| Compound | Case | Functional | Remark | Result |
|---|---|---|---|---|
| a-In–Ga–Zn–O with cation ratio In:Ga:Zn = 4:1:1 | In atom (bonded to 4 O; to 6 O without the defect; 2.55 Å from the defect) at an O vacancy with one H 4.1 Å away (charge -1; as H on metal; the missing O was bonded to 3 In and 1 Ga; the metals nearest to the vacant site are In at 1.6 Å, In at 1.7 Å, In at 2.5 Å, In at 3.3 Å and In at 3.4 Å) | LAK on r2SCAN geometries | such values missed their lab check, which had only other elements; a learned potential made the glass; it may ionize in a larger cell; metals trap two of the electrons, and in HSE06 such forms are almost never as stable as charge +1 | ¹¹⁵In C_Q 221 MHz |
| indium gallium oxide (amorphous, 3 In per 1 Ga) | In atom (with a share of the trapped electrons; neighbours O at 2.15, 2.15, 2.20, 2.28 and 2.33 Å; nearest metal In at 2.96 Å; 3.13 Å from the defect) at interstitial H (charge -1; as a hydroxyl; nearest metals Ga at 2.4 Å, In at 2.6 Å, In at 2.7 Å, In at 2.8 Å and In at 2.9 Å) | r²SCAN | such values missed their lab check, which had only other elements; a learned potential made the glass; metals trap two of the electrons, and in HSE06 such forms are almost never as stable as charge +1; includes a lasting rearrangement of the glass | ¹¹⁵In C_Q -113 MHz; quadrupolar asymmetry parameter ηQ 0.16 |
| a-In–Ga–Zn–O with cation ratio In:Ga:Zn = 3:1:1 | In atom (bonded to 6 O; 3.55 Å from the defect) at interstitial H (charge -1; as H on metal; nearest metals Zn at 1.6 Å, In at 2.0 Å, In at 2.7 Å, Ga at 3.1 Å and In at 3.4 Å) | r²SCAN | such values missed their lab check, which had only other elements; a learned potential made the glass; usually not the lowest form at this charge | ¹¹⁵In C_Q -198 MHz; quadrupolar asymmetry parameter ηQ 0.57 |
| amorphous In2O3 | In atom (bonded to 5 O and 1 H; to 5 O without the defect; 2.02 Å from the defect) at interstitial H (charge -1; as H on metal; nearest metals In at 1.8 Å, In at 2.0 Å, In at 2.9 Å, In at 3.1 Å and In at 3.1 Å) | LAK on r2SCAN geometries | such values missed their lab check, which had only other elements; a learned potential made the glass; usually not the lowest form at this charge; includes a lasting rearrangement of the glass | ¹¹⁵In C_Q 221 MHz |
| amorphous In-Ga-Zn oxide (In:Ga:Zn = 5:1:6) | In atom (bonded to 5 O at 2.06 to 2.65 Å), defect-free, quenched sample 5 | r2SCAN with semicore states | such values missed their lab check, which had only other elements; a learned potential made the glass | ¹¹⁵In C_Q 320 MHz |
| amorphous In-Ga-Zn oxide (In:Ga:Zn = 2:3:1) | In atom (neighbours O at 2.07, 2.08, 2.23, 2.23, 2.29 and 2.32 Å; nearest metal Ga at 3.00 Å; 2.61 Å from the defect) at interstitial H (charge +1; as a hydroxyl; nearest metals Ga at 2.5 Å, In at 2.6 Å, In at 2.6 Å, In at 2.8 Å and Zn at 3.2 Å) | LAK on r2SCAN geometries | such values missed their lab check, which had only other elements; a learned potential made the glass; includes a lasting rearrangement of the glass | ¹¹⁵In C_Q -310 MHz; quadrupolar asymmetry parameter ηQ 0.23 |
| a-In–Ga–Zn–O with cation ratio In:Ga:Zn = 10:1:1 | In atom (bonded to 6 O at 2.11 to 2.28 Å), quenched structure 6, no defects | LAK on r2SCAN geometries | such values missed their lab check, which had only other elements; a learned potential made the glass | ¹¹⁵In C_Q 167 MHz |
| a-In–Ga–Zn–O with cation ratio In:Ga:Zn = 2:1:3 | In atom (bonded to 6 O; 2.81 Å from the defect) at interstitial H (charge +1; as a hydroxyl; nearest metals Zn at 2.6 Å, Ga at 2.8 Å, In at 2.8 Å, In at 2.8 Å and Ga at 2.9 Å) | r²SCAN | such values missed their lab check, which had only other elements; a learned potential made the glass; includes a lasting rearrangement of the glass | ¹¹⁵In C_Q 166 MHz; quadrupolar asymmetry parameter ηQ 0.54 |
| amorphous In-Zn oxide (In:Zn = 2:1) | In atom (bonded to 6 O; to 5 O without the defect; 3.70 Å from the defect) at an O vacancy holding one H (charge +1; as H on metal; the missing O was bonded to 4 In and 1 Zn; nearest metals Zn at 2.1 Å, In at 2.3 Å, In at 2.3 Å, In at 2.5 Å and In at 2.7 Å) | HSE06 on r2SCAN geometries | such values missed their lab check, which had only other elements; a learned potential made the glass | ¹¹⁵In C_Q 134 MHz |
| a-In–Ga–Zn–O with cation ratio In:Ga:Zn = 1:4:1 | In atom (with a share of the trapped electrons; neighbours O at 2.08, 2.11, 2.26 and 2.34 Å; nearest metal Ga at 2.62 Å; 5.64 Å from the defect) at interstitial H (charge -1; as a hydroxyl; nearest metals Zn at 2.4 Å, Ga at 2.4 Å, Ga at 2.4 Å, Ga at 2.5 Å and Ga at 2.7 Å) | r²SCAN | such values missed their lab check, which had only other elements; a learned potential made the glass; metals trap two of the electrons, and in HSE06 such forms are almost never as stable as charge +1; includes a lasting rearrangement of the glass | ¹¹⁵In C_Q -316 MHz; quadrupolar asymmetry parameter ηQ 0.80 |
| indium gallium oxide (amorphous, 2 In per 1 Ga) | In atom (with a share of the trapped electrons; neighbours O at 2.13, 2.16, 2.23, 2.31 and 2.45 Å; nearest metal Ga at 2.72 Å; 1.86 Å from the defect) at an O vacancy (charge 0; the missing O was bonded to 2 In and 1 Ga; nearest metals Ga at 1.7 Å, In at 1.9 Å, In at 2.4 Å, In at 3.0 Å and Ga at 3.1 Å) | LAK on r2SCAN geometries | such values missed their lab check, which had only other elements; a learned potential made the glass | ¹¹⁵In C_Q 323 MHz; quadrupolar asymmetry parameter ηQ 0.41 |
| a-In–Ga–Zn–O with cation ratio In:Ga:Zn = 1:3:2 | In atom (bonded to 4 O; to 5 O without the defect; 2.30 Å from the defect) at an O vacancy (charge +2; the missing O was bonded to 2 In, 1 Ga and 1 Zn; nearest metals Zn at 2.2 Å, In at 2.3 Å, In at 2.3 Å, Ga at 2.9 Å and Ga at 3.2 Å) | r²SCAN | such values missed their lab check, which had only other elements; a learned potential made the glass; the sign means little, as η is near 1 | ¹¹⁵In C_Q 262 MHz; quadrupolar asymmetry parameter ηQ 0.95 |
| amorphous InGaZnO4 of low density (5.24 g/cm³) | In atom (bonded to 6 O; 3.79 Å from the defect) at interstitial H (charge +1; as a hydroxyl; nearest metals Zn at 2.5 Å, In at 2.7 Å, Zn at 3.0 Å, Zn at 3.1 Å and Ga at 3.4 Å) | LAK on r2SCAN geometries | such values missed their lab check, which had only other elements; a learned potential made the glass; includes a lasting rearrangement of the glass | ¹¹⁵In C_Q -106 MHz |
| amorphous In-Ga-Zn oxide (In:Ga:Zn = 3:2:1) | In atom (neighbours O at 2.08, 2.12, 2.13, 2.33 and 2.38 Å; H at 1.93 Å; nearest metal In at 3.12 Å; 1.93 Å from the defect) at an O vacancy holding one H (charge +1; as H on metal; the missing O was bonded to 3 In and 1 Ga; nearest metals In at 2.1 Å, In at 2.3 Å, In at 2.3 Å, Ga at 2.4 Å and Ga at 3.7 Å) | HSE06 on r2SCAN geometries | such values missed their lab check, which had only other elements; a learned potential made the glass | ¹¹⁵In C_Q 352 MHz; quadrupolar asymmetry parameter ηQ 0.37 |
| indium zinc oxide (amorphous, 5 In per 1 Zn) | In atom (neighbours O at 2.11, 2.19, 2.24, 2.39 and 2.45 Å; H at 1.77 Å; nearest metal In at 3.30 Å; 1.77 Å from the defect) at an O vacancy holding two H (charge 0; as two H on metals; the missing O was bonded to 2 In and 1 Zn; nearest metals Zn at 1.9 Å, In at 2.2 Å, In at 2.4 Å, Zn at 3.2 Å and In at 3.4 Å) | HSE06 on r2SCAN geometries | such values missed their lab check, which had only other elements; a learned potential made the glass; the structure isn't a minimum in HSE06 | ¹¹⁵In C_Q -421 MHz; quadrupolar asymmetry parameter ηQ 0.15 |
| indium zinc oxide (amorphous, 1 In per 3 Zn) | In atom (bonded to 5 O; 3.88 Å from the defect) at an O vacancy with one H 4.1 Å away (charge -1; as H on metal; the missing O was bonded to 1 In and 3 Zn; the metals nearest to the vacant site are In at 1.4 Å, Zn at 1.8 Å, Zn at 2.1 Å, Zn at 2.7 Å and Zn at 3.3 Å) | HSE06 on r2SCAN geometries | such values missed their lab check, which had only other elements; a learned potential made the glass; it may ionize in a larger cell; metals trap two of the electrons, and in HSE06 such forms are almost never as stable as charge +1 | ¹¹⁵In C_Q -232 MHz |
| indium gallium oxide (amorphous, 1 In per 5 Ga) | In atom (bonded to 6 O; 3.39 Å from the defect) at an O vacancy holding one H (charge -1; as H on metal; the missing O was bonded to 4 Ga; nearest metals Ga at 1.4 Å, Ga at 1.8 Å, Ga at 2.3 Å, Ga at 2.5 Å and Ga at 3.3 Å) | LAK on r2SCAN geometries | such values missed their lab check, which had only other elements; a learned potential made the glass; it may ionize in a larger cell; metals trap two of the electrons, and in HSE06 such forms are almost never as stable as charge +1 | ¹¹⁵In C_Q -178 MHz |
| indium gallium oxide (amorphous, 1 In per 1 Ga) | In atom (bonded to 5 O; 3.56 Å from the defect) at an O vacancy (charge +2; the missing O was bonded to 3 In and 1 Ga; nearest metals In at 2.1 Å, Ga at 2.2 Å, In at 2.3 Å, In at 2.6 Å and Ga at 3.4 Å) | HSE06 on r2SCAN geometries | such values missed their lab check, which had only other elements; a learned potential made the glass | ¹¹⁵In C_Q 82 MHz |
| amorphous In-Ga-Zn oxide (In:Ga:Zn = 2:1:2) | In atom (with a share of the trapped electrons; neighbours O at 2.16, 2.19 and 2.21 Å; nearest metal Zn at 2.59 Å; 1.94 Å from the defect) at an O vacancy with one H 3.5 Å away (charge -1; as H on metal; the missing O was bonded to 1 In, 1 Ga and 1 Zn; the metals nearest to the vacant site are Zn at 1.7 Å, In at 1.9 Å, In at 2.4 Å, Zn at 3.3 Å and In at 3.4 Å) | r²SCAN | such values missed their lab check, which had only other elements; a learned potential made the glass; it may ionize in a larger cell; metals trap two of the electrons, and in HSE06 such forms are almost never as stable as charge +1 | ¹¹⁵In C_Q -247 MHz; quadrupolar asymmetry parameter ηQ 0.21 |
| indium gallium oxide (amorphous, 1 In per 2 Ga) | In atom (bonded to 4 O and 1 H; to 5 O without the defect; 1.95 Å from the defect) at interstitial H (charge -1; as H on metal; nearest metals Ga at 1.8 Å, In at 2.0 Å, In at 2.7 Å, Ga at 3.2 Å and In at 3.4 Å) | r²SCAN | such values missed their lab check, which had only other elements; a learned potential made the glass; usually not the lowest form at this charge | ¹¹⁵In C_Q 140 MHz; quadrupolar asymmetry parameter ηQ 0.49 |
| a-In–Ga–Zn–O with cation ratio In:Ga:Zn = 5:1:3 | In atom (bonded to 5 O; to 6 O without the defect; 2.29 Å from the defect) at an O vacancy holding one H (charge +1; as H on metal; the missing O was bonded to 1 In, 1 Ga and 1 Zn; nearest metals Ga at 1.7 Å, Zn at 1.8 Å, In at 2.3 Å, Zn at 3.4 Å and In at 3.5 Å) | HSE06 on r2SCAN geometries | such values missed their lab check, which had only other elements; a learned potential made the glass | ¹¹⁵In C_Q 278 MHz |
| amorphous In-Ga-Zn oxide (In:Ga:Zn = 1:3:6) | In atom (bonded to 6 O; to 5 O without the defect; 2.98 Å from the defect) at interstitial H (charge -1; as a hydroxyl; nearest metals Zn at 2.3 Å, Zn at 2.4 Å, Ga at 2.6 Å, Zn at 2.6 Å and In at 3.0 Å) | HSE06 on r2SCAN geometries | such values missed their lab check, which had only other elements; a learned potential made the glass; metals trap two of the electrons, and in HSE06 such forms are almost never as stable as charge +1; includes a lasting rearrangement of the glass; the sign means little, as η is near 1 | ¹¹⁵In C_Q 272 MHz |
| a-In–Ga–Zn–O with cation ratio In:Ga:Zn = 1:1:2 | In atom (bonded to 6 O; 3.90 Å from the defect) at an O vacancy holding one H (charge -1; as H on metal; the missing O was bonded to 1 Ga and 2 Zn; nearest metals Zn at 1.6 Å, Ga at 1.7 Å, Zn at 2.1 Å, Zn at 3.2 Å and Ga at 3.3 Å) | HSE06 on r2SCAN geometries | such values missed their lab check, which had only other elements; a learned potential made the glass; it may ionize in a larger cell; metals trap two of the electrons, and in HSE06 such forms are almost never as stable as charge +1; the sign means little, as η is near 1 | ¹¹⁵In C_Q -138 MHz |
| indium zinc oxide (amorphous, 1 In per 1 Zn) | In atom (bonded to 6 O at 2.14 to 2.29 Å), quenched structure 6, no defects | LAK on r2SCAN geometries | such values missed their lab check, which had only other elements; a learned potential made the glass | ¹¹⁵In C_Q -77 MHz |